crystal, case, method, remark, result
methylated amorphous SiO2 with 2.8 Si-CH3/nm² and 1.4 OH/nm² (model of SiOCH), "reaction O-H* + Ir(acac)3 → O-Ir(acac)2* + Hacac (Ir(acac)3 = tris(acetylacetonato)iridium) at a full inhibitor layer of (dimethylamino)trimethylsilane (bound by SiMe3(NMe2) + H* → SiC3H9* + C2H7N; 0.7 per nm²), surface cell area 1.45 nm²", ωB97M-V//r2SCAN+rVV10, not checked against measurements; crowded by its periodic images; one patch of a glass that a learned potential made; the slab may have a lower form, activation barrier from the adsorbed state 2.41 eV
bare β-Si3N4(0001) slab, "etch step CHF3(g) → CHF (on 1 N) + 2 F (each on 1 Si), with the surface's Si-N parted (CHF3 breaking its C-F bond), cell area 1.50 nm²", HSE06-D3(BJ)//r2SCAN+rVV10, "not checked against measurements; the surface is metastable, as it has a lower form", activation energy relative to the start of the reaction path 0.25 eV; ETS (relative to separated reactants) -0.52 eV; reverse barrier height 4.90 eV
Cl/Si(001)-(2×1) with ε∥ = −3.0%, "reaction GeH4(g) + Cl* → H* + GeH3Cl(g) (exchange with a surface group; the two bonds swap partners) at a surface Si atom, 2.22 nm² supercell", ωB97M-V//r2SCAN+rVV10 with a CCSD(T) cluster correction, not checked against measurements, activation energy from the adsorbed state 1.92 eV; TS energy vs. separated reactants 1.76 eV; ΔE‡_rev (adsorbed products) 1.43 eV
clean Mo(110) surface, "reaction BuNH2 → C4H10N* + H* (by N-H scission; BuNH2 = butylamine), surface cell area 1.12 nm²", r2SCAN+rVV10, this method missed its lab check on barriers, activation barrier from the adsorbed state 0.79 eV; apparent activation energy relative to the separated reactants -0.87 eV
otherwise H-passivated Si(001)-2×1 surface, "reaction SiHCl(g) → SiHCl* (addition to dangling bonds; the Si atom bridges the two sites) at the two atoms of one dimer (bare Ge and bare Ge), 2.36 nm² supercell", ωB97M-V//r2SCAN+rVV10, r2SCAN+rVV10 missed its lab check on barriers; a barrierless path may exist, activation energy from the adsorbed state 0.17 eV; TS energy vs. separated reactants -1.73 eV
"hydroxylated α-Al2O3 substrate, (0001) face, bridging OH site density 15.3 nm⁻²", "reaction O-H* + SiH2Cl2 → O-SiH2Cl* + HCl (first ligand exchange), 1.37 nm² supercell", HSE06-D3(BJ)//r2SCAN+rVV10, r2SCAN+rVV10 missed its lab check on barriers, "activation energy from the adsorbed state 0.34 eV; TS energy vs. separated reactants -0.39 eV; reverse barrier (from the adsorbed state) 0.29 eV; maximum uphill energy along the full pathway through desorption, from any state to any later one 0.67 eV"
clean W(110) surface, "reaction Mo(PhEt)2 → C16H19Mo* + H* (by C-H scission; Mo(PhEt)2 = bis(ethylbenzene)molybdenum) at a full inhibitor layer of bis(dimethylamino)dimethylsilane (bound by SiMe2(NMe2)2 → SiC4H12N* + C2H6N*; 1.3 per nm²), surface cell area 1.48 nm²", r2SCAN+rVV10, "not checked against measurements; the inhibitors move aside, over an unknown barrier", activation barrier from the adsorbed state 1.37 eV
otherwise H-passivated 4H-SiC(0001) surface with bilayer-high steps, "reaction F* + H* → HF(g) (recombinative desorption) at an atom of a step's edge and a top atom bonded to it (C-F and Si-H), 2.62 nm² supercell", ωB97M-V//r2SCAN+rVV10, r2SCAN+rVV10 missed its lab check on barriers, "forward reaction barrier, Ea,fwd 3.58 eV; ΔE‡_rev (adsorbed products) 2.69 eV"
β-ZrF4(100), "ligand transfer F* + AlH(CH3)2 → H* + AlF(CH3)2, which hands H to a top Zr atom (originally bonded to 6 F), 1.54 nm² cell", rev-vdW-DF2//r2SCAN+rVV10, r2SCAN+rVV10 missed its lab check on barriers; a higher saddle may lie on the way; a lower path may exist, "activation energy from the adsorbed state 0.57 eV; ETS relative to the separated reactants -0.93 eV; barrier for the reverse step, starting from the adsorbed products 0.27 eV; effective activation energy Ea,eff (largest uphill climb from any state to a later one, desorption included) 2.04 eV"
amorphous HfO2 with 6.7 OH per nm², "reaction C6H6N* + H2 → aniline + H* at a full inhibitor layer of aniline (bound by aniline + OH* → C6H6N* + H2O; 4.2 per nm²), 1.19 nm² cell", r2SCAN+rVV10, this method missed its lab check on layers' densities and losses; a lower path may exist; one patch of a glass that a learned potential made, activation barrier from the adsorbed state 1.05 eV; apparent activation energy relative to the separated reactants 0.98 eV
otherwise H-passivated Ge(001)-2×1 surface, "reaction SiH4(g) → SiH3* + H* (dissociative adsorption) at the two atoms of one dimer (bare Ge and bare Ge), 2.56 nm² supercell", HSE06-D3(BJ)//r2SCAN+rVV10 with a ωB97M-V cluster correction, r2SCAN+rVV10 missed its lab check on barriers, "activation energy from the adsorbed state 0.80 eV; TS energy vs. separated reactants 0.37 eV; activation energy of the reverse reaction 2.14 eV; overall activation energy, largest rise from any state to a later one 0.80 eV"
amorphous InGaZnO4 with an OH coverage of 6.9 nm⁻², "etch step *In + *OH + HF(g) + NH3(g) → *In-F + H2O(g) + NH3(g) (HF turning OH into H2O, with NH3 as the proton's relay, with its F going to In), 1.16 nm² supercell", RPBE//r2SCAN+rVV10, "not checked against measurements; a barrierless path may exist; a higher saddle may lie on the way; one patch of a glass that a learned potential made; the saddle covers only a later part of the step; the surface is metastable, as it has a lower form", activation energy from the initial state 0.05 eV; ETS relative to the separated reactants -0.88 eV